formula & symmetry & system & method & remark & result \\
\hline
TiHfLa₂O₇ & Imma, #74 & - & PW91 & doubtful & mean electron effective mass 1.56 electron masses \\
ScSi₂TaO₈ & I4̄m2, #119 & germanium replacing silicon (site 1 of 2), 1 in 6 & LDA & doubtful: it includes the strain energy of another functional's geometry & substitution energy 3.87 eV \\
Zr₂Hf₃N₅ & R3̄m, #166 & oxygen replacing nitrogen (site 1 of 3), 20% O & LDA & - & density of states within about 0.4 eV of the Fermi level 0.334 states/eV per atom \\
In₃AgNi(112̄0) surface & P3m1, #156 & 4.6 Å film & LDA & - & work function 4.41 eV \\
AlInCdO₄(112̄0) surface & R3m, #160 & 5.0 Å film & PW91 & - & electron affinity 4.71 eV \\
YSc2Al2N5 & C2/m & - & revTPSS & doubtful: it includes the strain energy of another functional's geometry & energy of mixing from YSc4N5 and YAl4N5 in the I4/m structure 72.33 meV/atom \\
ZrWCO & R3m & Hf substituting for Zr, 1 in 7 & PBEsol & - & substitution energy -0.09 eV \\
Mo₃Nb₂(010) surface & C2/m, #12 & 13.5 Å film & r2SCAN & - & surface energy 2.81 J/m² \\
LiCoPO4 & I-4 & (100) surface, 4.8 Å film & WC & - & electron affinity 4.85 eV \\
LaSbTe(100) surface & P4/nmm, #129 & 8.7 Å film & PBE & - & ionization potential 4.16 eV \\
AlRu₂Ge & P4/mmm, #123 & - & PBE & doubtful & density of states within about 0.4 eV of the Fermi level 0.455 states/eV per atom \\
TiZrN₂(112̄0) surface & R3̄m, #166 & 4.7 Å film & PBEsol & - & work function 3.10 eV \\